Q: What does r2SCAN+rVV10 shifted to the HSE06 gap give for monoclinic Cs3Ce2YSe6 in C2/m, no. 12?
A: The onset of direct absorption at 1 per μm is 3.24 eV, the computed onset above band gap is 0.41 eV, the onset of direct absorption at 10 per μm is 5.02 eV, the direct absorption at 589 nm is 0.00 per μm and the efficiency of an ideal solar cell 0.5 μm thick by direct absorption is 1.7 %.

Task: estimate the DFT (r2SCAN) result for trigonal KAcCr2O8 in P-3m1, no. 164.
Answer: energy above hull 30 meV/atom, cohesive energy 5.22 eV/atom, density 3.55 g/cm³ and formation energy with spin-orbit coupling -2.375 eV/atom

Q: What does DFT (r2SCAN) give for cubic Sc3Zn3N in Fd-3m, no. 227?
A: The plasma frequency is 1.63 eV, the rms Fermi velocity is 2.00 ×10⁵ m/s and the resistivity times mean free path is 40.9 ×10⁻¹⁶ Ω m².

Task: estimate the DFT (r2SCAN) result for La3Y3Si4 in Amm2.
Answer: log moment slope with log volume 3.63 and hydrostatic bulk modulus 62.4 GPa

Q: What does DFT (r2SCAN) give for Y3Rh4In7 in C2/m?
A: The absorption of a small sphere in water (400 to 700 nm) is 20 μm²/μm³ and the absorption of a small sphere in water (700 to 1350 nm) is 5.1 μm²/μm³.

Q: What does r2SCAN+U give for BaV(PO4)2 in P-1?
A: The energy above hull is 15 meV/atom and the density is 3.96 g/cm³.

Q: What does DFT (r2SCAN) give for La2Pt3Zn in Fmmm?
A: The states at the Fermi level is 0.58 per eV per atom.

Q: What does DFT (r2SCAN) give for orthorhombic LaMg5Cu2 in Immm, no. 71?
A: The width of hyperbolic range is 0.00 eV and the mean interband ε2 from 800 to 2500 nm is 39.

Task: estimate the DFT (r2SCAN) result for Hf4GaBi in I422.
Answer: mean interband ε2 from 800 to 2500 nm 25

Task: estimate the r2SCAN+rVV10 result for monoclinic C9H7NOS2 in P21/c, no. 14.
Answer: nearest neighbours (C–H) 1.08 Å, nearest neighbours (C–O) 1.21 Å, nearest neighbours (C–N) 1.38 Å, nearest neighbours (C–C) 1.39 Å and nearest neighbours (C–S) 1.64 Å

Task: estimate the DFT (r2SCAN) result for monoclinic CsRbCdPb in P21/m, no. 11.
Answer: gap slope with pressure -50.6 meV/GPa, computed gap slope with log volume 0.59 eV, computed least direct gap slope with log volume 1.26 eV and hydrostatic bulk modulus 11.7 GPa

Task: estimate the DFT (r2SCAN) result for CaY2S3 in Immm.
Answer: unscreened plasma energy of free electrons 5.18 eV, least unscreened plasma energy over polarisations 4.22 eV, lowest plasmon 2.51 eV, width of clear window above plasmon 1.66 eV, plasmonic quality −ε1/ε2 at 633 nm 2.8 and sunlight absorbed by an opaque piece 34 %

Q: What does r2SCAN+U+rVV10 give for monoclinic Fe2RhBr8 in Cm, no. 8?
A: The mean Bader basin volume (Fe) is 13.2 Å³, the mean Bader basin volume (Rh) is 14.7 Å³ and the mean Bader basin volume (Br) is 34.6 Å³.

Task: estimate the DFT (r2SCAN) result for orthorhombic TiNb5Mo6 in Immm, no. 71.
Answer: mean Bader charge (Ti) 1.17 e, mean Bader charge (Nb) 0.54 e and mean Bader charge (Mo) -0.64 e

Q: What does r2SCAN+rVV10 give for C13H13ClCuN2O2 in P-1?
A: The electron mass (at 14° from b) is 26 m_e and the electron mass (at 21° from the normal to the ab plane) is 33 m_e.

Q: What does DFT (r2SCAN) give for CuIn3 in P21/m?
A: The formation energy is 0.02 eV per atom.